Computed values

Task: estimate the B2GP-PLYP-D3(BJ)//ωB97X-D3(BJ) result for gaseous YMe (name: methylyttrium) (remark: not checked against measurements).
Answer: vertical IE 6.08 eV and adiabatic ionization energy (AIE) 6.08 eV

Q: What does r2SCAN+rVV10//rev-vdW-DF2 give for HCl adsorbed on Rh(111) (remark: the same calculation in rev-vdW-DF2 missed its lab check; the slab's lower magnetic state isn't used)?
A: The Ead (negative = bound) is -0.44 eV.

Q: What does LAK on r2SCAN geometries give for an In atom (bonded to 5 O; 3.80 Å from the defect) at an O vacancy holding one H (charge +1; as H on metal; the missing O was bonded to 1 In, 2 Ga and 1 Zn; nearest metals Ga at 1.9 Å, Ga at 2.2 Å, In at 2.3 Å, Zn at 2.5 Å and Ga at 3.0 Å) in low-density amorphous InGaZnO4 (4.75 g/cm³) (remark: such values missed their lab check, which had only other elements; a learned potential made the glass)?
A: The C_Q(¹¹⁵In) is -218 MHz.

Q: What does GGA-PBEsol give for the band of the Ru-C stretch of CH bonded to two C and Ru (mixed with the skeletal bend at Ru bonded to five C and two O; skeletal bend at CH bonded to two C and Ru; one mode per cell) at the reacting site after the step O-H* + Ru(EtCp)(dmpd) → O-Ru(EtCp)* + Hdmpd (dmpd = 2,4-dimethylpentadienyl) on hydroxylated α-cristobalite SiO2(101) (single silanols, 4.9 OH/nm²) (cell area 1.6 nm²) (remark: not checked against measurements; the product may have lower forms; less sure, as it couples to atoms that were held)?
A: The surface-normal component of the infrared intensity per cell is 0.7 km/mol.

Q: What does r2SCAN+rVV10 give for the reaction NH2(g) + H* → NH3(g) (abstraction by a radical) at a surface Si atom on H-covered 4H-SiC(0001) (0.98 nm² cell)?
A: The Δμ⊥ per cell (TS minus unreacted surface, positive toward vacuum) is -0.08 e Å and the change in slab dipole per cell along the outward normal from before to after the step, once any volatile product has left is -0.02 e Å.

Q: What does r2SCAN+rVV10 give for the band of the bend of CH bonded to two C (mixed with the C-C stretch of CH bonded to two C; the highest in wavenumber of 9 such; one mode per cell) at the reacting site after the step OH* + aniline → NHPh* + H2O on hydroxylated m-HfO2(-111) (2.3 terminal OH and 2.3 μ-OH per nm²) (cell area 1.3 nm²) (remark: not checked against measurements; the product may have lower forms)?
A: The surface-normal component of the infrared intensity per cell is 17 km/mol.

Q: What does GGA-PBEsol give for rutile-phase TiO2 ((100) film strained 25% of the way to the lattice of RuO2, space group Pnn2, the ideal rutile cell's axes, single domain at 0 K and fixed strain) (remark: the same calculation in r2SCAN+rVV10 missed its lab check; functionals disagree on whether it's polar; the cell is polar, so this may be a frozen ferroelectric's response; undoped rutile TiO2 comes out much too soft)?
A: The average static dielectric constant is 354, the static k value in the film thickness direction is 317, the εs along a is 317, the static permittivity in the b direction is 287 and the static dielectric tensor component εcc is 457.

Q: What does DFT-LDA give for antipolar orthorhombic (Pbca) Hf0.5Zr0.5O2 with Ca on 3.12% of the cation sites and compensating vacancies on 1.56% of the O sites (clamped to the polar phase's (001) plane at 0% biaxial strain, in its own lowest orientation, one quasi-random Zr16Hf15CaO63 cell) (remark: not checked against measurements)?
A: The calculated band-gap energy (counting any defect levels) is 3.75 eV.

Task: estimate the r2SCAN-D4//ωB97X-D3(BJ) result for the gas-phase dissociative ionization e⁻ + NiCl2(NMe3) → NiCl2 + NMe3⁺ + 2 e⁻ (remark: not checked against measurements).
Answer: minimum energy thermochemically required for the reaction at 0 K 8.83 eV

Q: What does PBEsol + Boltzmann transport with a constant mean free path give for LaTe3 (Cmcm) (r2SCAN cell and atomic positions, with b > c > a) (remark: the same calculation in r2SCAN missed its lab check; without dispersion, so weakly bound layers or chains may lie too far apart; may not be converged; so anisotropic that a polycrystal's value can lie far from the mean; numerically unsure, as it hardly conducts in one direction)?
A: The apparent carrier conc. n_Hall at 295 K (from magnitude of avg. RH) is 2.38 ×10²² cm⁻³.

Task: estimate the HISS result for Si-site Pb (PbSi) in β-Si3N4 (P63/m) (total magnetic moment 1 μB for q = -1 and 0 μB for q = -2) (remark: one charge is never the lowest (negative U); it has rearranged away from the named sites; this method missed its lab check).
Answer: E(2-/-) - E_VBM 3.13 eV and E_CBM - E(2-/-) 3.49 eV

Q: What does DD-PBE0 on HSE06 geometries give for Si-site P paired with a H interstitial defect (P_Si–H_i) in Si2N2O (Cmc21) (charge -1, spin 1/2, about C1 symmetry, nucleus: P with 1 O at 1.63 Å and 1 N at 1.76 Å, part of the defect and with the most spin) (remark: this charge is never the stable one)?
A: The atomic spin population (Voronoi partitioning) is 0.683 electrons.

Q: What does rev-vdW-DF2 give for CO2* on Ru(10-11)?
A: The d_min(O–Ru), adsorbate O to surface Ru is 2.13 angstrom, the d_min(C–Ru), adsorbate C to surface Ru is 2.02 angstrom and the longest O-C bond length in the adsorbate is 1.36 angstrom.

Task: estimate the ωB97X-D3(BJ) result for gaseous CrS2 (name: chromium disulfide).
Answer: net atomic charge of chromium in the Hirshfeld scheme 0.50 e, partial charge per S atom (Hirshfeld) -0.25 e, Cr Hirshfeld spin population 3.23 and unpaired spin population on each sulfur from Hirshfeld analysis -0.61

Task: estimate the r2SCAN+rVV10 result for a free-standing ZrO2 slab (parent phase: monoclinic P21/c, orientation: (011), cation layers: 8) (HF coverage of 1 per 38 Å² on each side) (remark: not checked against measurements).
Answer: E_surf (mean of both faces, relative to the crystal and free HF at 0 K) 0.60 J/m², relative energy (references: bulk monoclinic P21/c and free HF, 0 K) 178.4 meV per cation and energy of adsorption on the initially bare film, per HF (negative when energetically favoured) -2.838 eV

Q: What does rev-vdW-DF2 give for the reaction Ti(CH3CH(CH3)O)4* + H* → Ti(CH3CH(CH3)O)3* + CH3CH(CH3)OH* on Si-terminated C54-TiSi2(111) (remark: this method puts whole depositions too far uphill)?
A: The surface reaction energy ΔE, each adsorbate in its own cell is 0.69 eV.

Q: What does r2SCAN+rVV10//rev-vdW-DF2 give for AlHI adsorbed on Cu(111) (remark: the same calculation in rev-vdW-DF2 missed its lab check; an adsorbate has partly split)?
A: The E_form (ref. Al(s), HI(g)) is -2.21 eV.

Q: What does PBE0-D3(BJ)//ωB97X-D3(BJ) give for the reaction IrF(CO)(g) + e⁻ → IrF(g) + CO⁺(g) + 2e⁻ (remark: not checked against measurements; includes a large, rough spin-orbit shift)?
A: The minimum energy thermochemically required for the reaction at 0 K is 17.04 eV.

Task: estimate the ωB97M-V//ωB97X-D3(BJ) result for the gas-phase dissociative ionization e⁻ + SiCl2(OSiH3) → SiCl(OSiH3)⁺ + Cl + 2 e⁻ (remark: not checked against measurements).
Answer: minimum energy thermochemically required for the reaction at 0 K 11.76 eV

Q: What does DD-r2SCAN give for a substitutional Pt impurity paired with a substitutional Sn impurity (PtSi–SnSi) in diamond cubic Si (Fd-3m) (total magnetic moment 1 μB for q = +1 and 0 μB for q = 0) (remark: the spin is unsure; such values missed their lab check)?
A: The vertical luminescence energy for conduction-band electron capture, initial defect charge +1 is 0.62 eV, the vertical excitation energy from the defect level to the CBM, initial charge state 0 is 0.92 eV, the vertical emission energy for radiative capture of a hole by the defect in charge state 0 is 0.23 eV and the optical ionization energy (vertical) for hole detrapping from charge +1 is 0.53 eV.

Q: What does ωB97M-V/SMD//B3LYP-D4 with no outer waters and a literature proton hydration energy give for the aqueous-phase complexation reaction NbO(OH)3(H2O)2 + NO3⁻ + H⁺ ⇌ NbO(NO3)(OH)2(H2O)2 + H2O (ligand, in any protonation state: nitrate) (remark: not checked against measurements, and ωB97M-V/SMD's mean absolute error on binding constants is 8.1 log units)?
A: The base-10 logarithm of the equilibrium constant at 25 °C is -0.1 and the standard reaction free energy ΔG° at 25 °C is 0.4 kJ/mol.

Task: estimate the ωB97M-V/SMD//B3LYP-D4 with 12 explicit outer waters result for the aqueous equilibrium [Fe(OH)(H2O)5]²⁺ ⇌ [Fe(OH)2(H2O)4]⁺ + H⁺ (remark: this method missed its lab check; the method's mean absolute error on like measurements is 1.6 log units).
Answer: ionisation constant pKa at 25 °C 3.6 and standard reaction free energy ΔG° at 25 °C 20.6 kJ/mol

Q: What does r2SCAN+rVV10 give for initially clean Al(100) after adsorption of 6.3 F atoms per nm² (1.27 nm² surface cell) (remark: a rebuilt layer, which a real surface needn't reach; from a provisional projection)?
A: The average ICOHP of the intact Al–Al back bonds before surface modification, for a lifted surface Al that binds 3 added F is -2.58 eV and the ⟨ICOHP⟩ of intact backbonds to Al after modification (lifted surface Al bound to 3 added F) is -4.66 eV.

Q: What does r²SCAN give for interstitial H in amorphous In-Ga-Zn-O with an In:Ga:Zn atomic ratio of 1:3:6 (site-averaged) (remark: a learned potential made the glass; not checked against measurements; some of its traps are shallow in r2SCAN, and may ionise in a larger cell)?
A: The energy of a hydroxyl with two nearby trapped electrons relative to the hydride in charge state -1 is -0.25 eV.

Task: estimate the CCSD(T)//ωB97X-D3(BJ) result for gaseous AgF2 (name: silver difluoride) (remark: not checked against measurements).
Answer: EA_vert 4.44 eV, adiabatic electron affinity (EA_a) 4.62 eV and E(neutral) − E(anion) at the anion's equilibrium geometry 4.99 eV

Q: What does PBEsol on r2SCAN geometries give for amorphous Ru70Ta30 with one Ru atom replaced by W (site-averaged) (remark: not checked against measurements; a learned potential made the glass; some hops don't start from their lowest state; sites were chosen for an easy hop of the host's atom)?
A: The attractive interaction energy with a neighbouring Ru vacancy (negative if repulsive) is 0.19 eV and the migration energy for exchange with a neighbouring Ru vacancy is 0.28 eV.

Task: estimate the CCSD(T)//ωB97X-D3(BJ) result for the gas-phase ion-pair formation e⁻ + CHCl=CHCl → CHCl⁺ + CHCl⁻ + e⁻ (parent molecule: (Z)-1,2-dichloroethylene) (remark: not checked against measurements).
Answer: minimum energy thermochemically required for the reaction at 0 K 14.47 eV

Q: What does PBEsol + Boltzmann transport give for Mo/Si-terminated A15 Mo3Si(100) with one adsorbed H atom per cell (95 Å² surface cell) (remark: the same calculation in r2SCAN missed its lab check on pure metals)?
A: The degree of diffuse electron scattering, 1 - p (0 when purely specular) is 0.312, the ⟨Δρ·d⟩ per surface, average over current directions, thick film is 6.18 μΩ cm nm, the product of film thickness and extra resistivity from each surface of a thick film, along the less resistive of two surface axes at right angles is 6.07 μΩ cm nm, the Δρ·d per surface (thick-film limit, current along the higher-resistivity of two orthogonal in-plane axes) is 6.30 μΩ cm nm, the per-defect diffuse scattering cross section is 18.3 Å² and the added resistivity × thickness versus the clean surface, scaled to one defect per nm² is 3.64 μΩ cm nm.

Q: What does r²SCAN give for a Zn atom (bonded to 4 O; 3.31 Å from the defect) at an O vacancy holding one H (charge +1; as H on metal; the missing O was bonded to 1 In and 3 Zn; nearest metals Zn at 1.7 Å, Zn at 1.9 Å, In at 2.2 Å, Zn at 2.5 Å and Ga at 3.6 Å) in amorphous mixed oxide of indium, gallium and zinc in the atomic proportions 1:1:4 (remark: not checked against measurements; a learned potential made the glass; without the cell's charged background, about 0.2 eV higher per unit of positive charge; with the core hole its sign may differ)?
A: The Zn 1s binding energy shift in the initial-state approximation, relative to the Zn mean in the pristine film is 0.41 eV and the initial-state Zn 1s core-level shift (CLS) from the same atom's binding energy in the pristine structure is -0.03 eV.

Task: estimate the rev-vdW-DF2 result for CH2CCHCCH on Al/Ir-terminated IrAl(110) (remark: this method missed its lab check on binding energies).
Answer: harmonic ΔG_ads at 200 °C, 10 Pa -2.03 eV, harmonic ΔG_ads at 300 °C, 10 Pa -1.70 eV and harmonic ΔG_ads at 400 °C, 10 Pa -1.38 eV

Q: What does r²SCAN give for LuCuSb2 (P4/nmm) (r2SCAN structure)?
A: The average Fermi velocity is 10.4 ×10⁵ m/s.

Task: estimate the RPBE ΔSCF on r2SCAN+rVV10 geometries result for an O atom (in OH; bonded to H, and to Ir of the surface; accepting an H bond from O) of reacted H2O2 (split into 2 × OH (on Ir)) on O-covered Ir(111) (0.25 ML, fcc sites, 2×2) (coverage = 0.98/nm2) (remark: not checked against measurements; other products may be lower).
Answer: O 1s binding energy plus the adsorbate-free surface's work function, minus the 1s binding energy of O bonded to H and O in gas-phase H2O2 -5.14 eV